Ag$_3$In$_2$(PO$_4$)$_3$ (#15) / r2SCAN meta-GGA / hole mass (at 27° from the normal to the ab plane): 6.7 m_e / hole mass (at 5° from [10−1]): 19 m_e
Rb2VSe2S (C2/m) / r2SCAN+rVV10 / hole mass (along b): 1.6 m_e / hole mass (at 2° from c): 27 m_e
K$_5$Zr$_2$F$_{13}$ (#12) / r2SCAN meta-GGA / hole mass (along b): 10 m_e
CsCu$_2$Sc$_3$Se$_6$ (#12) / r2SCAN meta-GGA / hole mass (along b): 0.24 m_e / hole mass (at 18° from c): 0.80 m_e / hole mass (at 18° from the normal to the bc plane): 2.0 m_e
Li$_2$AgNiCl$_6$ (#1) / r2SCAN+U / hole mass (at 5° from c): 2.4 m_e / hole mass (at 5° from a): 6.8 m_e / hole mass (normal to the ac plane): 25 m_e
WMo$_2$Te$_2$Se$_4$ (#156) / r2SCAN+rVV10 / hole mass (in the ab plane): 0.75 m_e
Ba2TbInSe5 (Cmc21) / r2SCAN+rVV10 / hole mass (along b): 0.46 m_e / hole mass (along a): 2.3 m_e / hole mass (along c): 2.4 m_e
C6H5Cl3KNO5Ru (P-1) / r2SCAN+rVV10 / hole mass (at 22° from [11−1]): 9.8 m_e / hole mass (at 6° from [011]): 37 m_e / hole mass (at 14° from [1−11]): 38 m_e
Rb$_2$PtF$_4$ (#123) / r2SCAN meta-GGA / hole mass (along c): 0.40 m_e
Pb$_3$CuGe$_5$O$_{14}$ (#15) / r2SCAN meta-GGA / hole mass (along b): 5.9 m_e / hole mass (at 7° from c): 7.1 m_e
Na$_2$SrCaCl$_6$ (#146) / r2SCAN+rVV10 / hole mass (in the ab plane): 11 m_e / hole mass (along c): 3.9 m_e
C16H12CdN10S2 (P-1) / r2SCAN+rVV10 / hole mass (along a): 5.6 m_e / hole mass (at 18° from the normal to the ab plane): 23 m_e